{"formula": "NiAsO₃", "sg": "P1", "xc": "Boltzmann equation in r²SCAN+U", "r2SCAN+U average phonon linewidth-to-frequency ratio at 300 K [%]": 2.0}
{"formula": "SrCu3Sn4O12", "sg": "Im-3", "xc": "Boltzmann equation in r²SCAN+U", "r2SCAN+U average phonon linewidth-to-frequency ratio at 300 K [%]": 1.1}
{"formula": "Na₄Fe(As₃O₉)₂·4H₂O", "sg": "P-1", "xc": "Boltzmann equation in r²SCAN+U", "r2SCAN+U average phonon linewidth-to-frequency ratio at 300 K [%]": 26.1}
{"formula": "Bi₂FeGaO₆ (bismuth iron gallium oxide)", "sg": "R3", "case": "temperature: 300", "xc": "Boltzmann equation in r²SCAN+U", "r2SCAN+U average phonon linewidth-to-frequency ratio at 300 K [%]": 4.8, "proportion of κ_lat due to intermode phonon tunnelling at 300 K (Boltzmann transport, r²SCAN+U) [%]": 15.99}
{"formula": "4H-BaMnO3", "sg": "P63/mmc", "xc": "Boltzmann equation in r²SCAN+U", "r2SCAN+U average phonon linewidth-to-frequency ratio at 300 K [%]": 1.4}
{"formula": "Ca2Mn3O8", "sg": "C2/m", "case": "temperature: 300", "xc": "Boltzmann equation in r²SCAN+U", "r2SCAN+U average phonon linewidth-to-frequency ratio at 300 K [%]": 0.8, "proportion of κ_lat due to intermode phonon tunnelling at 300 K (Boltzmann transport, r²SCAN+U) [%]": 1.76}
{"formula": "LiUO₃ (lithium uranium oxide)", "sg": "R3c", "xc": "Boltzmann equation in r²SCAN+U", "r2SCAN+U average phonon linewidth-to-frequency ratio at 300 K [%]": 22.7}
{"formula": "CaCu₃O₄ (calcium copper oxide)", "sg": "Pm-3n", "xc": "Boltzmann equation in r²SCAN+U", "r2SCAN+U average phonon linewidth-to-frequency ratio at 300 K [%]": 1.1}
{"formula": "MgMo2O4", "sg": "Fd-3m", "xc": "Boltzmann equation in r²SCAN+U", "r2SCAN+U average phonon linewidth-to-frequency ratio at 300 K [%]": 0.5}
{"formula": "FeSbO₄", "sg": "Cmmm", "case": "temperature: 300", "xc": "Boltzmann equation in r²SCAN+U", "r2SCAN+U average phonon linewidth-to-frequency ratio at 300 K [%]": 1.0, "proportion of κ_lat due to intermode phonon tunnelling at 300 K (Boltzmann transport, r²SCAN+U) [%]": 0.80}
{"formula": "Al₂VO₅ (aluminum vanadium oxide)", "sg": "Cmcm", "xc": "Boltzmann equation in r²SCAN+U", "r2SCAN+U average phonon linewidth-to-frequency ratio at 300 K [%]": 8.4}
{"formula": "LiVSiO₄", "sg": "Pnma", "case": "temperature: 300", "xc": "Boltzmann equation in r²SCAN+U", "r2SCAN+U average phonon linewidth-to-frequency ratio at 300 K [%]": 2.2, "relative coherence contribution to the lattice thermal conductivity at 300 K (r2SCAN+U) [%]": 8.05}
{"formula": "MgV₄O₁₀ (magnesium vanadium oxide)", "sg": "Amm2", "case": "temperature: 300", "xc": "Boltzmann equation in r²SCAN+U", "r2SCAN+U average phonon linewidth-to-frequency ratio at 300 K [%]": 4.2}
{"formula": "ScVO₃ (scandium vanadium oxide)", "sg": "Ibca", "case": "temperature: 300", "xc": "Boltzmann equation in r²SCAN+U", "r2SCAN+U average phonon linewidth-to-frequency ratio at 300 K [%]": 1.0, "proportion of κ_lat due to intermode phonon tunnelling at 300 K (Boltzmann transport, r²SCAN+U) [%]": 5.37}
{"formula": "Ni₂SiO₄ spinel", "xc": "Boltzmann equation in r²SCAN+U", "r2SCAN+U average phonon linewidth-to-frequency ratio at 300 K [%]": 1.0}
{"formula": "HfVO₄ (hafnium vanadium oxide)", "sg": "P2/c", "case": "temperature: 300", "xc": "Boltzmann equation in r²SCAN+U", "r2SCAN+U average phonon linewidth-to-frequency ratio at 300 K [%]": 1.9, "proportion of κ_lat due to intermode phonon tunnelling at 300 K (Boltzmann transport, r²SCAN+U) [%]": 5.23}